With r2SCAN+rVV10, we obtain for the (110) facet of InCuSiTe4 in I-4 a specific surface energy of 0.5 J/m2.